An O atom (bonded to 2 In, 1 Ga and 1 Zn; 2.69 Å from the defect) at an O vacancy holding one H (charge -1; as H on metal; the missing O was bonded to 2 In and 1 Ga; nearest metals Ga at 1.6 Å, In at 2.1 Å, In at 2.7 Å, Ga at 3.5 Å and Ga at 3.6 Å) in amorphous InGaZnO4 (cooled at 270 K/ps) was studied in r²SCAN (remark: not checked against measurements; a learned potential made the glass; it may ionize in a larger cell; metals trap two of the electrons, and in HSE06 such forms are almost never as stable as charge +1; without the cell's charged background, about 0.2 eV higher per unit of positive charge; with the core hole its sign may differ), where its O 1s binding energy shift without final-state effects, relative to the O average in the defect-free film equals 0.05 eV and its defect-induced initial-state shift in the O 1s binding energy of the same atom equals -0.38 eV.